Relaxed structures from a DFT study of W on Ge's site in Ge4Se3S (P-1)

They can include metastable forms and reference structures, such as a clean host or a free molecule. Learned potentials proposed many of the starting structures, and made any amorphous part.

A periodic cell (Ge31S8Se24W, charge +2, atomic moments summing to 1.7 μB), relaxed in r2SCAN+rVV10 with forces of up to 0.14 eV/Å left:
64
Lattice="-11.7588 0.0165 -0.0215 3.5389 -2.9523 -10.8487 -3.7098 -11.5476 0.0072" pbc="T T T"
Ge -3.554 -10.487 -9.583
Ge -6.973 -7.623 -9.56
Ge -11.757 -13.433 -9.492
Ge -5.855 -13.424 -9.495
Ge -1.094 -7.761 -9.47
Ge -9.352 -10.6 -9.425
Ge 1.378 -4.857 -9.399
Ge -4.486 -4.766 -9.405
Se -9.484 -8.05 -9.259
Se -3.624 -7.98 -9.26
Se -6.034 -10.898 -9.24
Se -1.13 -5.225 -9.202
Se -7.019 -5.089 -9.212
Se -8.344 -13.791 -9.138
Se -2.448 -13.836 -9.069
Se -0.127 -10.979 -9.023
S -3.174 -10.833 -7.158
S -8.894 -10.862 -7.065
S -9.969 -5.237 -7.082
S -4.027 -5.125 -7.05
Se -6.556 -7.947 -7.049
Se -1.609 -2.233 -6.958
Se -0.672 -8.136 -6.924
Se -7.596 -2.278 -6.942
Ge -9.876 -7.665 -6.75
Ge -2.898 -13.123 -6.711
Ge -6.512 -10.476 -6.722
Ge -4.025 -7.548 -6.736
Ge -7.601 -4.88 -6.705
Ge -1.611 -4.815 -6.714
Ge -8.768 -13.253 -6.612
Ge -0.88 -10.63 -6.645
W -8.835 -1.318 -4.849
Ge -5.397 -4.002 -4.275
Ge -10.263 -9.575 -4.181
Ge -7.927 -6.912 -4.24
Ge -3.139 -1.171 -4.199
Se -10.224 -12.189 -4.124
Ge -4.48 -9.687 -4.087
Ge -2.166 -6.856 -4.107
Ge 0.197 -3.991 -4.125
S -9.086 -3.55 -4.096
Se -4.367 -12.271 -3.892
Se -11.396 -6.471 -3.85
Se -5.415 -6.527 -3.871
S -7.887 -9.308 -3.843
S -2.096 -9.257 -3.847
S -3.05 -3.579 -3.789
Se -9.37 -0.715 -2.37
Se -6.087 -3.519 -1.81
Se -10.799 -9.34 -1.698
Se -8.429 -6.359 -1.744
Ge -8.593 -3.823 -1.651
Se -3.648 -0.668 -1.707
Ge -13.294 -9.813 -1.599
Se -4.959 -9.357 -1.588
Se -2.546 -6.468 -1.585
Se -11.875 -3.57 -1.645
Ge -6.181 -1.022 -1.551
Ge -7.489 -9.687 -1.469
Ge -0.019 -1.062 -1.466
Ge -10.91 -6.794 -1.364
Ge -5.061 -6.811 -1.358
Ge -2.665 -3.918 -1.394

A periodic cell (Ge31S8Se24W, charge +2, atomic moments summing to 1.7 μB), relaxed in r2SCAN+rVV10 with forces of up to 0.17 eV/Å left:
64
Lattice="-11.7588 0.0165 -0.0215 3.5389 -2.9523 -10.8487 -3.7098 -11.5476 0.0072" pbc="T T T"
Ge -3.567 -10.481 -9.556
Ge -5.888 -13.395 -9.451
Ge -1.101 -7.723 -9.451
Ge -6.982 -7.588 -9.504
Ge -11.752 -13.393 -9.383
Ge -9.356 -10.569 -9.365
Ge 1.381 -4.852 -9.359
Ge -4.508 -4.738 -9.355
Se -6.05 -10.876 -9.195
Se -9.489 -8.021 -9.19
Se -3.626 -7.971 -9.222
Se -1.133 -5.185 -9.177
Se -7.037 -5.053 -9.142
Se -8.362 -13.768 -9.042
Se -2.447 -13.827 -9.038
Se -0.128 -10.93 -8.974
S -3.165 -10.808 -7.124
S -8.899 -10.824 -7.001
Se -6.564 -7.936 -6.999
S -9.991 -5.196 -7.028
S -4.027 -5.116 -7.007
Se -0.704 -8.102 -6.897
Se -1.59 -2.22 -6.911
Se -7.638 -2.238 -6.821
Ge -2.889 -13.103 -6.695
Ge -6.512 -10.462 -6.672
Ge -9.908 -7.627 -6.686
Ge -4.033 -7.533 -6.699
Ge -1.613 -4.809 -6.679
Ge -0.873 -10.588 -6.582
Ge -7.627 -4.844 -6.622
Ge -8.803 -13.198 -6.495
W -12.646 -12.819 -4.749
Ge -7.931 -6.9 -4.161
Ge -5.417 -3.985 -4.211
Ge -3.032 -1.212 -4.239
Se -10.263 -12.193 -4.074
Ge -4.421 -9.684 -4.067
Ge -10.274 -9.589 -4.132
Ge -2.133 -6.852 -4.065
Ge 0.228 -3.977 -4.079
S -9.1 -3.516 -3.992
Se -4.199 -12.275 -3.892
S -7.896 -9.302 -3.807
S -2.061 -9.253 -3.788
Se -11.37 -6.46 -3.797
Se -5.412 -6.509 -3.825
S -3.045 -3.597 -3.773
Se -9.33 -0.69 -2.228
Se -8.432 -6.349 -1.679
Se -6.044 -3.533 -1.74
Se -3.575 -0.67 -1.745
Se -4.926 -9.375 -1.568
Se -10.786 -9.328 -1.633
Se -2.541 -6.449 -1.551
Ge -8.568 -3.804 -1.557
Se -11.868 -3.562 -1.592
Ge -13.272 -9.779 -1.52
Ge -6.108 -1.037 -1.512
Ge -7.452 -9.7 -1.444
Ge -2.657 -3.892 -1.369
Ge 0.002 -1.058 -1.405
Ge -10.91 -6.787 -1.304
Ge -5.044 -6.828 -1.315

A periodic cell (Ge31S8Se24W, charge +3, atomic moments summing to 0.9 μB), relaxed in r2SCAN+rVV10 with forces of up to 0.28 eV/Å left:
64
Lattice="-11.7588 0.0165 -0.0215 3.5389 -2.9523 -10.8487 -3.7098 -11.5476 0.0072" pbc="T T T"
Ge -11.766 -13.386 -9.509
Ge -5.817 -13.389 -9.45
Ge -3.521 -10.492 -9.489
Ge -6.95 -7.62 -9.543
Ge -9.336 -10.606 -9.394
Ge -1.075 -7.753 -9.417
Ge 1.399 -4.859 -9.377
Ge -4.434 -4.748 -9.375
Se -6.986 -5.06 -9.267
Se -6.011 -10.864 -9.167
Se -9.452 -8.055 -9.245
Se -3.597 -7.985 -9.181
Se -1.109 -5.207 -9.156
Se -8.304 -13.772 -9.098
Se -2.428 -13.846 -9.014
Se -0.109 -10.947 -8.987
S -3.129 -10.853 -7.067
S -9.896 -5.262 -7.064
S -8.879 -10.85 -7.025
Se -6.57 -7.867 -7.007
S -4.013 -5.104 -7.011
Se -0.641 -8.126 -6.883
Se -7.545 -2.248 -6.917
Se -1.576 -2.223 -6.916
Ge -7.53 -4.922 -6.795
Ge -2.856 -13.143 -6.651
Ge -6.52 -10.429 -6.661
Ge -9.839 -7.692 -6.73
Ge -4.027 -7.515 -6.668
Ge -1.599 -4.795 -6.682
Ge -8.727 -13.239 -6.575
Ge -0.832 -10.619 -6.589
W -8.768 -1.464 -4.816
Ge -7.91 -6.92 -4.154
Ge -5.347 -4.015 -4.238
Se -10.185 -12.255 -4.078
Ge -10.228 -9.609 -4.146
Ge -2.165 -6.868 -4.069
Ge 0.137 -4.046 -4.121
Ge -3.13 -1.15 -4.131
Ge -4.468 -9.681 -4.047
S -9.053 -3.561 -4.036
Se -4.368 -12.259 -3.869
S -7.86 -9.315 -3.784
S -2.083 -9.257 -3.816
Se -11.385 -6.489 -3.804
Se -5.391 -6.531 -3.815
S -3 -3.566 -3.753
Se -9.319 -0.709 -2.402
Se -10.768 -9.348 -1.662
Se -8.391 -6.379 -1.653
Se -6.013 -3.542 -1.738
Ge -13.262 -9.814 -1.58
Ge -8.478 -3.873 -1.59
Se -11.813 -3.564 -1.641
Se -3.619 -0.669 -1.636
Se -4.925 -9.364 -1.53
Se -2.513 -6.466 -1.541
Ge 0.024 -1.056 -1.47
Ge -6.148 -1.035 -1.486
Ge -7.455 -9.684 -1.397
Ge -2.602 -3.916 -1.355
Ge -10.892 -6.804 -1.307
Ge -5.02 -6.812 -1.293

A periodic cell (Ge31S8Se24W, charge +4), relaxed in r2SCAN+rVV10 with forces of up to 0.29 eV/Å left:
64
Lattice="-11.7588 0.0165 -0.0215 3.5389 -2.9523 -10.8487 -3.7098 -11.5476 0.0072" pbc="T T T"
Ge -11.792 -13.371 -9.594
Ge -6.955 -7.613 -9.564
Ge -3.516 -10.478 -9.496
Ge -5.816 -13.378 -9.448
Ge -9.335 -10.608 -9.404
Ge -1.058 -7.754 -9.395
Ge 1.404 -4.864 -9.356
Ge -4.422 -4.744 -9.357
Se -6.978 -5.053 -9.259
Se -6.005 -10.857 -9.169
Se -9.453 -8.061 -9.2
Se -3.585 -7.975 -9.179
Se -1.091 -5.216 -9.092
Se -8.286 -13.766 -9.025
Se -2.437 -13.848 -9.012
Se -0.113 -10.954 -8.992
S -3.139 -10.847 -7.075
S -8.88 -10.834 -7.02
Se -6.559 -7.872 -7.032
S -9.876 -5.264 -7.046
S -4.017 -5.112 -6.998
Se -0.633 -8.149 -6.86
Se -7.584 -2.26 -6.91
Se -1.592 -2.207 -6.919
Ge -7.515 -4.931 -6.798
Ge -6.509 -10.424 -6.664
Ge -9.842 -7.684 -6.691
Ge -4.019 -7.532 -6.669
Ge -8.811 -13.181 -6.551
Ge -2.87 -13.131 -6.643
Ge -0.851 -10.643 -6.595
Ge -1.617 -4.784 -6.628
W -8.737 -1.479 -4.84
Ge -5.328 -4.043 -4.273
Ge -3.124 -1.179 -4.163
Se -10.219 -12.247 -4.147
Ge -10.187 -9.539 -4.14
Ge -7.888 -6.897 -4.139
Ge 0.138 -4.048 -4.093
S -9.042 -3.558 -4.067
Ge -4.468 -9.687 -4.038
Ge -2.167 -6.861 -4.05
Se -4.384 -12.278 -3.876
S -7.838 -9.29 -3.777
S -2.087 -9.252 -3.82
Se -11.381 -6.5 -3.806
Se -5.368 -6.546 -3.82
S -2.982 -3.585 -3.765
Se -9.339 -0.706 -2.462
Se -6.015 -3.549 -1.774
Se -10.771 -9.343 -1.666
Se -3.625 -0.682 -1.674
Ge -13.268 -9.818 -1.594
Se -8.385 -6.377 -1.648
Ge -8.479 -3.871 -1.591
Se -11.824 -3.579 -1.617
Ge -6.154 -1.049 -1.558
Se -4.917 -9.378 -1.51
Se -2.507 -6.465 -1.523
Ge 0.009 -1.075 -1.475
Ge -7.453 -9.694 -1.383
Ge -2.619 -3.917 -1.351
Ge -10.893 -6.799 -1.303
Ge -5.015 -6.815 -1.29

A periodic cell (Ge31S8Se24W, charge +2, atomic moments summing to 1.7 μB), relaxed in r2SCAN+rVV10 with forces of up to 0.14 eV/Å left:
64
Lattice="-11.7588 0.0165 -0.0215 3.5389 -2.9523 -10.8487 -3.7098 -11.5476 0.0072" pbc="T T T"
Ge -11.751 -13.439 -9.47
Ge -5.818 -13.423 -9.454
Ge -3.515 -10.494 -9.521
Ge -6.936 -7.632 -9.533
Ge -9.319 -10.609 -9.395
Ge -1.061 -7.764 -9.417
Ge 1.402 -4.862 -9.363
Ge -4.45 -4.767 -9.374
Se -5.999 -10.897 -9.197
Se -9.447 -8.06 -9.235
Se -3.587 -7.985 -9.202
Se -6.985 -5.095 -9.197
Se -8.317 -13.787 -9.126
Se -1.1 -5.229 -9.142
Se -2.435 -13.848 -9.016
Se -0.097 -10.985 -8.993
S -3.14 -10.838 -7.099
S -8.867 -10.873 -7.036
Se -6.525 -7.942 -7.017
S -9.922 -5.254 -7.048
S -4.01 -5.121 -7.015
Se -0.625 -8.157 -6.876
Se -7.555 -2.287 -6.921
Se -1.602 -2.23 -6.917
Ge -2.888 -13.133 -6.653
Ge -6.488 -10.476 -6.682
Ge -9.825 -7.684 -6.724
Ge -4 -7.543 -6.681
Ge -7.552 -4.892 -6.689
Ge -1.603 -4.803 -6.658
Ge -8.729 -13.27 -6.606
Ge -0.839 -10.648 -6.617
W -8.782 -1.33 -4.823
Ge -7.891 -6.902 -4.182
Ge -5.385 -3.98 -4.207
Se -10.183 -12.192 -4.082
Ge -10.216 -9.572 -4.146
Ge -2.129 -6.862 -4.074
Ge 0.262 -4.008 -4.112
S -9.02 -3.564 -4.063
Ge -3.151 -1.144 -4.117
Ge -4.462 -9.679 -4.038
Se -4.382 -12.252 -3.841
S -7.844 -9.302 -3.793
S -2.069 -9.261 -3.807
Se -11.352 -6.485 -3.82
Se -5.384 -6.508 -3.819
S -3.041 -3.557 -3.736
Se -9.354 -0.727 -2.363
Se -10.767 -9.347 -1.663
Se -8.391 -6.355 -1.69
Se -6.057 -3.503 -1.739
Ge -13.262 -9.828 -1.565
Se -2.504 -6.467 -1.551
Ge -8.558 -3.813 -1.623
Se -11.835 -3.577 -1.631
Se -3.641 -0.649 -1.628
Se -4.932 -9.346 -1.536
Ge -6.176 -1.001 -1.508
Ge -7.467 -9.665 -1.413
Ge -2.62 -3.922 -1.354
Ge 0.002 -1.072 -1.434
Ge -10.874 -6.797 -1.33
Ge -5.018 -6.802 -1.309

A periodic cell (Ge71S18Se54W, charge +2, atomic moments summing to 1.7 μB), relaxed in r2SCAN+rVV10:
144
Lattice="7.2487 8.5952 -10.8559 7.1351 8.7137 10.8612 10.3895 -8.62 10.8881" pbc="T T T"
S 5.484 6.34 -7.031
Ge 7.837 6.678 -6.595
Ge 10.387 9.862 -6.472
Ge 10.086 7.563 -4.188
Ge 7.581 4.608 -4.146
Se 4.19 4.979 -3.856
Se 10.107 5.03 -3.857
S 12.462 7.962 -3.814
Se 7.107 5.14 -1.677
Se 9.444 7.995 -1.738
Se 11.851 10.87 -1.732
Se 4.733 2.143 -1.602
Se 10.601 2.186 -1.614
Se 13.016 5.088 -1.632
Ge 6.928 7.688 -1.559
Ge 9.314 10.51 -1.499
Ge 11.763 13.4 -1.477
Ge 2.208 1.804 -1.398
Ge 8.072 1.868 -1.397
Ge 13.946 1.851 -1.43
Ge 4.616 4.692 -1.352
Ge 12.899 7.639 -1.438
Ge 10.499 4.72 -1.347
Ge 14.287 4 1.242
Ge 10.856 6.831 1.317
Ge 6.023 1.07 1.39
Ge 12.002 1.069 1.362
Ge 8.472 3.919 1.402
Ge 16.754 6.771 1.393
Ge 13.309 9.712 1.382
Ge 15.666 12.656 1.359
Ge 17.877 1.059 1.537
Se 11.801 3.591 1.604
Se 8.344 6.464 1.593
Se 14.218 6.512 1.602
Se 16.691 9.309 1.641
Se 10.782 9.367 1.583
Se 13.147 12.259 1.607
Se 9.534 0.662 1.725
Se 15.404 0.665 1.741
Se 5.945 3.604 1.651
Se 3.537 0.706 1.815
Se 15.566 15.186 1.761
Se 17.735 3.546 1.895
S 14.668 3.649 3.675
S 10.097 -2.26 3.811
S 4.206 -2.244 3.832
S 8.93 3.585 3.787
Se 5.399 6.538 3.829
Se 11.261 6.509 3.829
S 7.867 9.335 3.753
S 13.736 9.352 3.763
Se 10.175 12.244 3.814
Se 6.54 0.71 3.88
Se 12.532 0.673 3.923
S 3.092 3.64 3.873
Se 17.133 6.424 3.945
Se 16.083 12.253 3.853
Ge 12.498 -1.962 4.13
Ge 6.595 -1.867 4.129
Se 18.175 0.688 4.111
Ge 14.933 1.334 4.077
Ge 11.314 3.97 4.11
Ge 7.929 6.92 4.089
Ge 13.776 6.938 4.107
Ge 10.251 9.692 4.081
Ge 16.122 9.709 4.122
Ge 12.697 12.612 4.108
Ge 9.026 1.196 4.195
Ge 5.493 4.003 4.151
Ge 16.951 3.923 4.274
W 16.743 1.678 6.166
Ge 11.195 1.612 6.482
Ge 6.212 -3.982 6.726
Ge 8.682 -1.058 6.697
Ge 14.412 -1.119 6.727
Ge 5.177 1.784 6.676
Ge 7.603 4.785 6.726
Ge 13.564 4.817 6.704
Ge 19.347 4.858 6.693
Ge 12.061 -4.047 6.786
Se 14.005 2.213 6.833
Se 19.219 2.251 6.824
Ge 9.92 7.574 6.756
Ge 15.795 7.713 6.78
Ge 12.388 10.522 6.763
Ge 18.275 10.565 6.753
S 16.784 -0.599 6.906
Se 8.733 -3.595 7.005
S 11.095 -0.732 7.003
Se 7.69 2.222 6.982
S 9.989 5.149 7.02
S 21.727 5.164 7.045
S 15.88 5.296 7.042
Se 6.579 7.989 7.016
Se 12.46 7.964 7.004
Se 18.332 8.026 7.032
S 14.773 10.917 7.088
S 20.663 10.916 7.068
Se 16.608 2.21 8.747
Se 10.746 2.18 9.031
Se 8.198 -0.682 9.191
Se 14.034 -0.685 9.21
Se 7.052 5.102 9.218
Se 12.992 5.065 9.185
Se 18.85 5.13 9.188
Se 9.226 -6.435 9.284
Se 11.64 -3.544 9.273
Se 9.506 7.976 9.261
Se 15.373 8.037 9.28
Se 21.256 8.025 9.266
Ge 11.496 -0.979 9.418
Ge 14.152 1.853 9.403
Ge 10.476 4.696 9.361
Ge 16.353 4.712 9.352
Ge 9.13 -3.896 9.51
Ge 8.236 1.841 9.459
Ge 6.988 7.629 9.51
Ge 12.86 7.609 9.508
Ge 18.743 7.663 9.527
Ge 15.373 -1.792 12.209
Ge 14.309 3.989 12.203
Ge 20.187 3.957 12.189
Ge 11.963 1.059 12.289
Ge 17.833 1.058 12.273
Ge 16.783 6.834 12.317
Ge 22.66 6.786 12.35
Ge 13.019 -4.716 12.397
Se 15.301 0.754 12.44
Se 17.666 3.603 12.437
Ge 10.844 6.904 12.357
Se 12.857 -2.17 12.519
Se 11.79 3.608 12.461
Se 14.249 6.529 12.5
Se 20.127 6.504 12.496
S 12.382 0.706 14.658
Se 14.706 3.65 14.704
Ge 12.46 -1.714 15.01
Ge 14.773 1.096 14.952
Ge 11.382 4.038 14.958
Ge 17.245 4.018 14.952
Ge 14.443 -0.998 17.625
Ge 16.906 1.916 17.655
S 19.29 2.262 17.981

A periodic cell (Ge71S18Se54W, atomic moments summing to 1.7 μB), relaxed in r2SCAN+rVV10:
144
Lattice="7.2487 8.5952 -10.8559 7.1351 8.7137 10.8612 10.3895 -8.62 10.8881" pbc="T T T"
S 5.526 6.302 -7.044
Se 7.954 9.186 -6.963
Ge 7.914 6.587 -6.689
Ge 10.053 7.565 -4.152
Ge 7.555 4.608 -4.14
Se 9.043 10.8 -4.049
Se 4.186 4.984 -3.894
Se 10.085 5.013 -3.857
S 12.431 7.956 -3.801
Se 7.088 5.132 -1.678
Se 9.467 7.952 -1.701
Se 11.83 10.848 -1.675
Se 10.588 2.146 -1.627
Se 4.703 2.165 -1.631
Se 12.995 5.053 -1.622
Ge 6.932 7.701 -1.627
Ge 9.3 10.483 -1.504
Ge 11.732 13.387 -1.471
Ge 2.176 1.833 -1.438
Ge 8.056 1.838 -1.415
Ge 13.914 1.823 -1.413
Ge 4.593 4.717 -1.392
Ge 10.481 4.68 -1.353
Ge 12.858 7.598 -1.43
Ge 6.062 1.043 1.341
Ge 10.842 6.82 1.334
Ge 15.652 12.566 1.333
Ge 12.008 1.027 1.429
Ge 17.794 1.034 1.404
Ge 8.478 3.905 1.41
Ge 14.315 3.933 1.403
Ge 16.755 6.721 1.434
Ge 13.279 9.676 1.402
Se 5.95 3.58 1.617
Se 11.81 3.569 1.637
Se 8.332 6.45 1.589
Se 14.216 6.463 1.627
Se 10.749 9.356 1.598
Se 13.132 12.221 1.604
Se 3.557 0.662 1.661
Se 9.489 0.659 1.65
Se 16.662 9.269 1.654
Se 15.569 15.099 1.667
Se 15.36 0.684 1.891
Se 17.694 3.491 1.909
S 4.159 -2.255 3.794
S 10.03 -2.244 3.806
Se 6.49 0.693 3.838
S 3.107 3.546 3.811
S 8.909 3.545 3.785
S 14.645 3.648 3.817
Se 5.379 6.502 3.81
Se 11.239 6.488 3.839
S 7.834 9.322 3.757
S 13.718 9.322 3.777
Se 10.154 12.237 3.813
Se 16.063 12.208 3.833
Se 12.432 0.706 3.938
Se 17.133 6.351 3.944
Ge 6.548 -1.867 4.118
Ge 9.015 1.121 4.131
Ge 11.286 3.937 4.129
Ge 5.488 3.956 4.112
Ge 7.904 6.9 4.079
Ge 13.765 6.904 4.117
Ge 10.218 9.688 4.09
Ge 16.11 9.653 4.13
Ge 12.687 12.587 4.102
Ge 12.421 -1.853 4.161
Ge 3.257 1.134 4.176
Ge 19.652 6.843 4.152
Ge 15.006 1.335 4.343
Ge 16.962 3.704 4.355
W 17.109 1.568 5.943
Ge 14.595 -1.085 6.599
Ge 19.386 4.721 6.645
Ge 6.19 -3.999 6.741
Ge 8.65 -1.032 6.738
Ge 5.112 1.788 6.71
Ge 10.886 1.802 6.724
Ge 7.554 4.758 6.739
Ge 13.331 4.842 6.742
Ge 9.887 7.561 6.744
Ge 15.726 7.652 6.741
Ge 12.362 10.532 6.74
Ge 18.25 10.517 6.746
Ge 12.054 -4.014 6.758
S 16.957 -0.696 6.844
Se 13.37 2.271 6.947
Se 8.711 -3.59 7.012
S 11.026 -0.636 7.046
Se 7.62 2.204 7.02
S 15.728 5.246 6.99
S 21.752 5.155 7.049
Se 12.417 7.979 7.017
Se 18.283 7.973 7.012
S 9.942 5.135 7.064
S 14.748 10.905 7.076
S 20.639 10.891 7.077
Se 16.46 2.196 8.447
Se 14.054 -0.679 9.097
Se 18.797 5.056 9.129
Se 8.137 -0.687 9.228
Se 10.532 2.229 9.237
Ge 16.278 4.609 9.238
Se 7.025 5.106 9.227
Se 12.892 5.113 9.244
Se 9.458 7.999 9.24
Se 15.327 8.012 9.248
Se 9.204 -6.447 9.284
Se 11.626 -3.547 9.253
Ge 14.09 1.86 9.324
Se 21.209 7.994 9.266
Ge 11.526 -0.985 9.397
Ge 10.369 4.772 9.436
Ge 9.112 -3.898 9.515
Ge 8.032 1.849 9.525
Ge 6.942 7.642 9.499
Ge 12.812 7.647 9.524
Ge 18.688 7.584 9.499
Ge 15.349 -1.811 12.19
Ge 14.292 3.965 12.2
Ge 20.157 3.98 12.198
Ge 11.934 1.032 12.295
Ge 17.802 1.05 12.273
Ge 10.85 6.833 12.299
Ge 16.739 6.831 12.299
Ge 12.964 -4.743 12.361
Se 15.269 0.734 12.444
Se 17.64 3.598 12.437
Ge 22.614 6.855 12.369
Se 12.835 -2.199 12.509
Se 11.771 3.585 12.478
Se 14.204 6.512 12.492
Se 20.091 6.521 12.526
S 12.362 0.684 14.663
Se 14.687 3.631 14.712
Ge 17.219 4.039 14.947
Ge 14.752 1.072 14.95
Ge 11.347 4.026 14.966
Ge 14.406 -1.022 17.622
Ge 16.869 1.915 17.646
Se 16.934 -0.636 17.886
S 19.255 2.278 17.944

A periodic cell (Ge71S18Se54W, charge -2), relaxed in r2SCAN+rVV10 with forces of up to 0.13 eV/Å left:
144
Lattice="7.2487 8.5952 -10.8559 7.1351 8.7137 10.8612 10.3895 -8.62 10.8881" pbc="T T T"
S 5.522 6.331 -7.029
Se 7.995 9.174 -6.859
Ge 7.929 6.59 -6.672
Ge 7.52 4.663 -4.155
Ge 12.302 10.438 -4.158
Ge 13.405 4.648 -4.114
Ge 9.988 7.639 -4.117
Se 9.083 10.834 -4.049
Se 10.045 5.073 -3.856
S 12.378 8.014 -3.795
Se 7.049 5.168 -1.678
Se 9.415 8.018 -1.667
Se 11.794 10.907 -1.668
Se 4.666 2.203 -1.622
Se 10.549 2.195 -1.627
Se 12.95 5.112 -1.63
Ge 6.872 7.738 -1.634
Ge 9.258 10.564 -1.496
Ge 11.708 13.44 -1.46
Ge 2.132 1.887 -1.417
Ge 8.01 1.893 -1.417
Ge 13.881 1.878 -1.4
Ge 10.437 4.729 -1.357
Ge 4.557 4.758 -1.393
Ge 12.812 7.659 -1.429
Ge 15.645 12.591 1.345
Ge 6.066 1.058 1.355
Ge 8.483 3.919 1.426
Ge 14.356 3.922 1.447
Ge 10.845 6.836 1.357
Ge 13.279 9.693 1.418
Ge 12.012 1.025 1.465
Ge 17.817 1.045 1.502
Ge 16.772 6.75 1.467
Se 9.47 0.679 1.618
Se 5.955 3.6 1.625
Se 11.829 3.579 1.631
Se 8.331 6.469 1.608
Se 14.226 6.47 1.626
Se 16.645 9.316 1.615
Se 10.744 9.376 1.619
Se 13.124 12.238 1.621
Se 3.554 0.692 1.672
Se 15.556 15.124 1.678
Se 15.384 0.719 1.967
Se 17.686 3.491 1.987
S 7.819 9.347 3.747
S 4.135 -2.219 3.797
S 9.98 -2.22 3.798
Se 6.522 0.714 3.84
S 8.928 3.549 3.79
S 3.107 3.559 3.829
S 14.631 3.685 3.842
S 13.734 9.328 3.781
Se 16.064 12.202 3.831
Se 12.359 0.731 3.946
Se 11.246 6.497 3.852
Se 17.115 6.455 3.947
Ge 6.533 -1.836 4.111
Ge 9.06 1.115 4.103
Ge 11.311 3.937 4.113
Ge 5.469 3.966 4.115
Ge 7.887 6.925 4.089
Ge 13.784 6.906 4.104
Ge 16.142 9.634 4.098
Ge 10.202 9.724 4.099
Ge 12.68 12.637 4.111
Ge 12.373 -1.777 4.168
Ge 3.28 1.13 4.189
Ge 19.584 6.905 4.16
Ge 15.14 1.424 4.505
Ge 16.921 3.583 4.524
W 17.152 1.567 5.968
Ge 14.609 -1.022 6.571
Ge 19.356 4.743 6.631
Ge 8.615 -0.977 6.743
Ge 12.329 10.579 6.75
Ge 12.025 -3.965 6.763
S 16.978 -0.731 6.826
Ge 10.839 1.863 6.753
Ge 7.528 4.799 6.751
Ge 13.308 4.877 6.76
Ge 9.86 7.606 6.759
Ge 21.627 7.612 6.774
Ge 15.695 7.681 6.752
Ge 18.209 10.565 6.751
Se 14.539 -3.604 6.997
Se 8.677 -3.535 7.019
Se 7.578 2.252 7.019
Se 13.304 2.318 6.993
S 15.698 5.294 7.028
Se 12.383 8.023 7.029
Se 18.254 8.021 7.029
S 10.986 -0.584 7.062
S 9.917 5.183 7.079
S 21.735 5.203 7.059
S 14.712 10.947 7.076
S 20.599 10.942 7.084
Se 16.457 2.189 8.416
Se 14.036 -0.635 9.085
Se 18.772 5.092 9.126
Se 8.09 -0.631 9.225
Ge 16.259 4.599 9.248
Se 7.002 5.157 9.236
Se 9.17 -6.402 9.274
Se 11.592 -3.497 9.261
Ge 14.089 1.9 9.338
Se 10.477 2.282 9.26
Se 12.858 5.155 9.26
Se 21.18 8.047 9.276
Se 9.421 8.053 9.253
Se 15.292 8.068 9.256
Ge 11.513 -0.934 9.406
Ge 9.077 -3.854 9.53
Ge 7.975 1.911 9.523
Ge 10.334 4.822 9.453
Ge 18.662 7.617 9.515
Ge 6.903 7.697 9.519
Ge 12.78 7.69 9.534
Ge 15.324 -1.79 12.201
Ge 14.275 3.994 12.194
Ge 20.153 4.019 12.205
Ge 11.916 1.076 12.28
Ge 17.793 1.071 12.26
Ge 10.832 6.867 12.302
Ge 16.717 6.853 12.29
Ge 12.911 -4.724 12.388
Se 15.257 0.762 12.441
Se 17.631 3.62 12.434
Ge 22.606 6.929 12.39
Se 12.815 -2.165 12.522
Se 11.756 3.628 12.474
Se 14.18 6.537 12.485
Se 20.073 6.558 12.539
Se 15.759 -2.098 14.707
S 12.342 0.754 14.651
Se 20.529 3.647 14.708
Se 14.673 3.657 14.707
Ge 14.728 1.1 14.944
Ge 17.201 4.073 14.941
Ge 11.328 4.056 14.964
Ge 16.827 1.968 17.644
Se 16.905 -0.58 17.896
S 19.211 2.325 17.954
